GLLB-SC gives hexagonal Ba$_{2}$TlPCl$_{2}$ (P$\bar{6}$m2, no. 187) a calculated E$_{g}$ (direct) of 2.035 eV.
HSE06 gives trigonal CsPbBiCl$_{6}$ (P312, no. 149) a V/N of 40 Å³ per atom.
HISS predicts that monoclinic V$_{2}$OF$_{4}$ (C2/c, no. 15) has a magnetic moment per atom of 0.6 μ_B/atom.
rVV10 gives a free-standing 2D crystal of monoclinic ordered WSe$_{0.5}$Te$_{1.5}$ (P2/m, no. 10) (layer count 4) an electron effective mass of 0.51 m₀.
r2SCAN predicts that a (11$\bar{2}$0)-oriented surface of hexagonal PtAuAg$_{2}$ (P$\bar{6}$m2, no. 187) (d$_{slab}$ = 5.6 Å) has a near-Fermi-level density of states (DOS, window half-width ≈ 0.2 eV) of 0.476 states/eV per atom.
r2SCAN predicts that the (11-20) surface of InAl4P3Sb2 (R3m) (4.1 Å film) has a conduction band minimum below the vacuum level of 3.6 eV.
HSE06 predicts that tetragonal Y$_{3}$LuCu$_{4}$C$_{4}$ (I$\bar{4}$2m, no. 121) has an enthalpy of mixing ΔH$_{mix}$ from the P42/mmc end members YCuC and LuCuC of 0.620 meV atom⁻¹.
SevenNet-l3i5 (machine-learned potential) gives a (110)-oriented surface of orthorhombic TaSi$_{2}$C$_{3}$ (Cmc2$_{1}$, no. 36) (d$_{slab}$ = 14.7 Å) a surface energy σ of 2.1 J m-2.
HSE06 gives monoclinic ordered Mg$_{0.5}$Zn$_{0.5}$Se (Cm, no. 8) a calculated maximum gap around the Fermi energy of 2.835 eV and a calculated HOMO-LUMO gap of 2.835 eV.
rev-vdW-DF2 predicts that monoclinic ordered In$_{0.5}$Ga$_{0.5}$Se$_{0.75}$Te$_{0.25}$ (Pm, no. 6) has a bulk elastic modulus of 25 GPa.
PBEsol+SOC gives the neutral Ir vacancy (site 1 of 3) in rhombohedral K$_{3}$Ir$_{2}$O$_{6}$ (R$\bar{3}$, no. 148) (44-atom simulation cell) (remark: doubtful: the moment doesn't fit the electron count, so bands are partly filled on this k-mesh) a net spin magnetization integrated over the cell of 1.362 μB, a maximum local spin moment of 0.853 μB and a maximum absolute local orbital moment of 0.157 μB.
BEEF-vdW gives a neutral C interstitial in tetragonal Ti$_{2}$NbC$_{2}$N (I4mm, no. 107) (supercell size: 30 atoms, reference: pure elements) (remark: doubtful: it includes the strain energy of another functional's geometry) a formation energy E$_{f}$ of 4.7 eV.
r2SCAN predicts that substitutional P on the Te site in hexagonal Na$_{3}$TeH (P6$_{3}$/mmc, no. 194) (1 of 6 replaced) has a ΔE$_{sub}$ of 3.2 eV.
PBEsol gives the neutral Ca vacancy in tetragonal CaZnSi$_{2}$N$_{4}$ (I$\bar{4}$, no. 82) (40-atom simulation cell) a net spin magnetization integrated over the cell of 2 μB and a maximum local spin moment of 0.180 μB.
HSE06 gives neutral antisite Mg on the Ni sublattice in tetragonal MgY$_{2}$Ni (P4/mmm, no. 123) (32-atom simulation cell) a near-Fermi-level density of states (DOS, window half-width ≈ 0.4 eV) of 0.568 states/eV per atom.
HSE06 gives the neutral Au vacancy in tetragonal Zr$_{2}$PdAu (P4/mmm, no. 123) (supercell size: 32 atoms, reference: pure elements) (remark: doubtful: it includes the strain energy of another functional's geometry) a formation energy E$_{f}$ of 2.5 eV.
r2SCAN predicts that PdSe6Cl2 (P21/c) has a calculated maximum gap around the Fermi energy of 1.244 eV and a calculated HOMO-LUMO gap of 1.244 eV.
evGW0@r²SCAN gives triclinic ZnTe (P$\bar{1}$, no. 2) a calculated band-gap energy of 2.4 eV. Experimentally, ZnTe (zincblende, F-43m) has a band gap of 2.28 eV (300 K).
r2SCAN predicts that a neutral V vacancy in Zr2V3Al (R-3m) (24-atom cell, from the pure elements) has a formation energy E$_{f}$ of 1.6 eV.
HSE06 gives a (11$\bar{2}$0)-oriented surface of rhombohedral CaZnSbH (R3m, no. 160) (d$_{slab}$ = 6.4 Å) a calculated E$_{g}$ (direct) of 1.818 eV.
r2SCAN gives substitutional Mg on the In site in cubic Zr$_{6}$AgIn (Pm$\bar{3}$, no. 200) (1 of 4 replaced) an a-axis lattice constant of 5.592 Å, a mean distance between the dopant and its 12 nearest neighbours of 3.141 Å and a relative change in volume per atom of 0.135 %.
PBEsol+DMFT predicts that D019 WCo3 (P63/mmc) has a maximum dynamically screened moment of a d shell in the paramagnetic state of 0.228 μB and a max. d-shell μ$_{inst}$ of 1.463 μB.
PBEsol gives the neutral Cd vacancy (site 3 of 7) in rhombohedral Cd$_{7}$S$_{2}$Te$_{5}$ (R3m, no. 160) (42-atom simulation cell) (remark: doubtful) a net spin magnetization integrated over the cell of 0.375 μB and a maximum local spin moment of 0.064 μB.
PBEsol gives a film, in (110) orientation, of PbO$_{2}$ (~9 Å thick) a calculated E$_{g}$ (direct) of 0.425 eV.